Simulation summary

breaking by HF2⁻, in water, of the Ge-Ge bond of a corner Ge(OH)-Ge on a ten-atom germanium cage capped with H (a (111)-face cluster model of germanium), with 3 extra explicit water molecules and 1 M etchant, via an associative route / ωB97M-V/SMD//B3LYP-D4 (remark: this method missed its lab check; in ωB97M-V/SMD it lies below a neighboring minimum, so is no barrier from that side) / Gibbs energy of the third transition state relative to the separated reactants (2 H transfers, 25 °C): 124.6 kJ/mol / Gibbs energy of the fourth transition state relative to the separated reactants (H transfer, 25 °C): 122.9 kJ/mol
aqueous cleavage of the Si-Si bond of SiH2(NH2)-SiH3 (a cluster model of silicon-rich nitride) by water, 3 additional explicit water molecules, pure water, associative mechanism / PBE0-D3(BJ)/SMD//B3LYP-D4 (remark: this method missed its lab check; in ωB97M-V/SMD it lies below a neighboring minimum, so is no barrier from that side) / Gibbs energy of the third transition state relative to the separated reactants (H transfer, 25 °C): 45.6 kJ/mol
the aqueous cleavage of the Si-Si bond of Si(SiH3)F2-SiH3 (a cluster model of silicon) by F⁻, 1 further explicit water, etchant at 1 mol/L, associative path / ωB97M-V/C-PCM//B3LYP-D4 (remark: this method missed its lab check; no saddle was found, so a constrained structure stands in for it; with so few waters the separated reactants lie too high, so the etchant seems too reactive) / Gibbs energy of the third transition state relative to the separated reactants (Si-O forms and H transfer, 25 °C): 5.2 kJ/mol
F⁻ attack on the Si-N bond of SiF2-NH in the SiF2NH(SiH2NH) ring, a silicon nitride cluster model, in water, with 3 extra explicit water molecules and 1 M etchant, via an associative route / LC-ωPBE-D3(BJ)/SMD//B3LYP-D4 (remark: this method missed its lab check; no saddle was found, so a constrained structure stands in for it) / Gibbs energy of the third transition state relative to the separated reactants (Si-N breaks, 25 °C): 8.9 kJ/mol
cleavage of the Si-N bond in Si(OH)3-NHSiH3 (a Si3N4 model cluster) by aqueous F⁻, with 2 extra explicit water molecules and 1 M etchant, via an associative route / DLPNO-CCSD(T)/CBS//B3LYP-D4 plus ωB97M-V/SMD solvation (remark: this method missed its lab check; in ωB97M-V/SMD it lies below a neighboring minimum, so is no barrier from that side) / Gibbs energy of the third transition state relative to the separated reactants (H transfer, 25 °C): 51.5 kJ/mol / Gibbs energy of the fourth transition state relative to the separated reactants (Si-N breaks, 25 °C): 35.7 kJ/mol
the aqueous cleavage of the Si-Si bond of Si(SiH3)(OH)2-SiH3 (a cluster model of silicon) by HF, 6 further explicit waters, etchant at 1 mol/L, associative path / LC-ωPBE-D3(BJ)/SMD//B3LYP-D4 (remark: this method missed its lab check; in ωB97M-V/SMD it lies below a neighboring minimum, so is no barrier from that side) / Gibbs energy of the third transition state relative to the separated reactants (H transfer, 25 °C): 65.4 kJ/mol
the aqueous cleavage of the Si-Si bond of Si(OH)3-Si(SiH3)2GeH3 (a cluster model of SiGe) by HF, 3 further explicit waters, etchant at 1 mol/L, associative path / LC-ωPBE-D3(BJ)/SMD//B3LYP-D4 (remark: this method missed its lab check; in ωB97M-V/SMD it lies below a neighboring minimum, so is no barrier from that side) / Gibbs energy of the third transition state relative to the separated reactants (H transfer, 25 °C): 41.8 kJ/mol
acid-mediated (H3O⁺) hydrolytic rupture of the Ge–O bond in the oxidized-SiGe model compound Ge(OH)3-OSiH3 in water, with 4 extra explicit water molecules and 1 M etchant, via an associative route / PBE0-D3(BJ)/SMD//B3LYP-D4 (remark: this method missed its lab check; in ωB97M-V/SMD it lies below a neighboring minimum, so is no barrier from that side; probably too high, as the hydronium must stay beside the bond) / Gibbs energy of the third transition state relative to the separated reactants (H transfer, 25 °C): 48.2 kJ/mol / Gibbs energy of the fourth transition state relative to the separated reactants (Ge-O breaks, 25 °C): 51.7 kJ/mol